Calculated properties

Co₃Cu [#166] by DFT (r2SCAN) → elastic modulus c11 372 GPa, elastic modulus c12 143 GPa, elastic modulus c13 99.9 GPa, elastic modulus c33 372 GPa, elastic modulus c44 68.9 GPa, elastic modulus c14 38.5 GPa
B-type gadolinium oxide by DFT (r2SCAN) → elastic modulus c44 35.7 GPa, elastic modulus c55 68.7 GPa, elastic modulus c66 89.4 GPa, elastic modulus c15 17.4 GPa, elastic modulus c25 17.6 GPa, elastic modulus c35 -4.1 GPa
ScZr₂Al₆ [#191] by DFT (r2SCAN) → volume 18 Å³/atom
BaSr₂MnSe₄ [#63] by r2SCAN+rVV10 → bulk modulus K 43 GPa
Ag₃MnF₈ [#148] by r2SCAN+U → log-log slope of magnetic moment versus volume -0.23, bulk modulus under hydrostatic loading 65.0 GPa
Sc₅RuGa₂ [#55] by DFT (r2SCAN) → principal component of the electric field gradient at the ruthenium site -12.3 ×10²¹ V/m², asymmetry parameter of the electric field gradient at Ru 0.25, magnitude of the Ru quadrupole coupling constant 137 MHz, maximum ruthenium nuclear quadrupole resonance (NQR) frequency 40.4 MHz, principal component of the electric field gradient at the gallium site 8.10 ×10²¹ V/m², asymmetry parameter of the electric field gradient at Ga 0.06
Ca₂Cu₅Zn₁₂ [#166] by DFT (r2SCAN) → volume 15 Å³/atom
AgMn(SeO4)2 [P-1] by DFT (r2SCAN) → Bader partial charge averaged over Ag sites 0.78 e, Bader partial charge averaged over Mn sites 1.92 e, Bader partial charge averaged over Se sites 2.96 e, Bader partial charge averaged over O sites -1.08 e
In₂ZrBr₄Cl₂ [#12] by r2SCAN + spin-orbit coupling → VB spin splitting 0.00 meV, spin-splitting parameter α of the valence band 0.00 eV Å, conduction-band spin splitting 0.00 meV, SOC-induced spin-splitting parameter α (conduction band) 0.00 eV Å
Sr₃Pd₂Ge₃ [#63] by DFT (r2SCAN) → Bader partial charge averaged over Sr sites 1.34 e, Bader partial charge averaged over Pd sites -0.93 e, Bader partial charge averaged over Ge sites -0.72 e
rhombohedral lanthanum tungsten nitride by r2SCAN + spin-orbit coupling → VB spin splitting 0.00 meV, conduction-band spin splitting 370 meV
C₁₂H₂₂BN [#4] by r2SCAN+rVV10 shifted to the HSE06 gap → refractive index n (λ → ∞) 1.64, high-frequency relative permittivity 2.69, RI at 589 nm 1.66, long-wavelength birefringence 0.016, refractive-index anisotropy at 589 nm 0.017, Abbe number Vd 68
Cu₅Ge₂S₇ [#9] by DFT (r2SCAN) → intraband plasma frequency 1.49 eV, r.m.s. Fermi speed 1.88 ×10⁵ m/s, ρλ 46.5 ×10⁻¹⁶ Ω m², ωp,min 1.37 eV, largest principal value of ωp 1.58 eV, best-axis ρλ 42.9 ×10⁻¹⁶ Ω m²
Sr2AgO2F2 [I4/mmm] by DFT (r2SCAN) → principal component of the electric field gradient at the oxygen site 15.2 ×10²¹ V/m², asymmetry parameter of the electric field gradient at O 0.10, magnitude of the O quadrupole coupling constant 9.40 MHz, maximum oxygen nuclear quadrupole resonance (NQR) frequency 2.81 MHz, principal component of the electric field gradient at the fluorine site -0.17 ×10²¹ V/m², asymmetry parameter of the electric field gradient at F 0.00
UO2F2 [R-3m] by r2SCAN+rVV10 → principal component of the electric field gradient at the uranium site 91.5 ×10²¹ V/m², asymmetry parameter of the electric field gradient at U 0.00, principal component of the electric field gradient at the oxygen site -0.39 ×10²¹ V/m², asymmetry parameter of the electric field gradient at O 0.00, magnitude of the O quadrupole coupling constant 0.238 MHz, maximum oxygen nuclear quadrupole resonance (NQR) frequency 0.072 MHz
TaNb₂Mn₃ [#123] by DFT (r2SCAN) → elastic modulus c11 471 GPa, elastic modulus c12 123 GPa, elastic modulus c13 123 GPa, elastic modulus c33 471 GPa, elastic modulus c44 84.4 GPa, elastic modulus c66 85.1 GPa
Hf₃Zr₄ [#176] by DFT (r2SCAN) → Im ε_inter at ħω = 0.5 eV 25, Im ε_inter at ħω = 0.75 eV 51, Im ε_inter at ħω = 1 eV 43, Im ε_inter at ħω = 1.25 eV 33, Im ε_inter at ħω = 1.5 eV 35, Im ε_inter at ħω = 2 eV 28
YHfCu₂Ga₂ [#187] by DFT (r2SCAN) → Y 4d partial density of states at the Fermi level per eV per Y atom 0.80, Hf 5d partial density of states at the Fermi level per eV per Hf atom 0.81, Cu 3d partial density of states at the Fermi level per eV per Cu atom 0.097, Ga 4s partial density of states at the Fermi level per eV per Ga atom 0.011, Ga 4p partial density of states at the Fermi level per eV per Ga atom 0.22
CaLa₂Al₉ [#166] by DFT (r2SCAN) → Ca 3d partial density of states at the Fermi level per eV per Ca atom 0.24, La 5d partial density of states at the Fermi level per eV per La atom 0.80, La 4f partial density of states at the Fermi level per eV per La atom 0.14, Al 3p partial density of states at the Fermi level per eV per Al atom 0.29
NaGe (sodium germanide) [#14] by r2SCAN shifted to the HSE06 gap → refractive index n (λ → ∞) 3.25, high-frequency relative permittivity 10.6, RI at 589 nm 4.37, long-wavelength birefringence 0.054, refractive-index anisotropy at 589 nm 0.464, direct absorption edge (α = 1 μm⁻¹) 1.51 eV
La₈Sb₃Te₄S [#166] by r2SCAN+rVV10 → S 3p partial density of states at the Fermi level per eV per S atom 0.031
CsRbSnS₃ [#12] by r2SCAN+rVV10 → electron mass parallel to the b-axis 0.50 m_0, electron effective mass along a direction 12° from [001] 0.57 m_0, CB effective mass me* at 12° from the a* direction 0.88 m_0
Lu₂MoO₆ [#142] by DFT (r2SCAN) → nearest-neighbour bond length d(Mo–O) 1.79 angstrom, nearest-neighbour bond length d(Lu–O) 2.17 angstrom
LuBr₃ (lutetium bromide) [#12] by r2SCAN+rVV10 → ΔHf -2.1 eV/atom
Ti₃MoN₄ [#221] by DFT (r2SCAN) (remark: metallic, and in good metals electrons carry most of the heat) → bulk-to-shear modulus ratio 1.88, P-wave velocity VP 9.14 km s⁻¹, transverse speed of sound 5.10 km s⁻¹, vm 5.68 km s⁻¹, Debye characteristic temperature 794 K, minimum lattice thermal conductivity 2.4 W/m·K
FeGe₃ [#2] by DFT (r2SCAN) → intraband plasma frequency 1.32 eV, r.m.s. Fermi speed 2.12 ×10⁵ m/s, ρλ 68.1 ×10⁻¹⁶ Ω m², ωp,min 1.18 eV, largest principal value of ωp 1.54 eV, best-axis ρλ 57.3 ×10⁻¹⁶ Ω m²
Eu2Ge [Pnma] by hybrid DFT (HSE06) → calculated energy gap for one spin direction 0.67 eV
Ba₂Pb [#62] by DFT (r2SCAN) → volume 45 Å³/atom
La₄SbP₃ [#47] by r2SCAN+rVV10 → 450 nm reflectance 34 %, 550 nm reflectance 31 %, 633 nm reflectance 33 %, 650 nm reflectance 34 %
V₁₂Ge₃As [#47] by DFT (r2SCAN) → ρ × λ (worst axis) 12.1 ×10⁻¹⁶ Ω m²
Sr₅CaSe₆ [#12] by r2SCAN+rVV10 → conduction-band effective mass 0.40 m_0
α-LiMgP by DFT (r2SCAN) → nearest-neighbour bond length d(Li–P) 2.59 angstrom, nearest-neighbour bond length d(Mg–P) 2.59 angstrom